Simulation summary

amorphous SiO2 with a surface OH density of 4.1 nm⁻², etch step (*O)3SiF + HF(g) + MeOH(g) → (*O)2SiF2 + *OH + CH3OH(g) (HF breaking the Si-O back bond, with MeOH as the proton's relay), fourfold-coordinated Si, initially 1.58 Å from F and 1.60/1.61/1.63 Å from its O neighbors, 1.63 Å bond dissociates, 1.45 nm² simulation cell by r2SCAN+rVV10 (remark: one patch of a glass that a learned potential made; one site of one small amorphous model; the reference surface relaxed to a lower form; the surface is metastable, as it has a lower form) → zero-point correction to the activation barrier (from the adsorbed state) 0.01 eV, zero-point correction to the transition-state energy (relative to the separated reactants) 0.13 eV, zero-point correction to the co-adsorption energy of both molecules before reaction 0.13 eV, zero-point correction to the reaction energy (from the separated reactants to the separated products) 0.09 eV
(0001) face of β-Si3N4 carrying 6.0 Si–H and 6.0 NH per nm², etch step (*N)2(*NH)SiH + H2O(g) → (*N)(*NH)SiH(OH) + *NH (H2O breaking the Si-N back bond (to *N)), supercell cross-section 1.50 nm² by r2SCAN+rVV10 → zero-point correction to the activation barrier (from the adsorbed state) -0.06 eV, zero-point correction to the transition-state energy (relative to the separated reactants) 0.02 eV, zero-point correction to the adsorption energy before reaction 0.08 eV, zero-point correction to the reaction energy (from the separated reactants to the product) 0.12 eV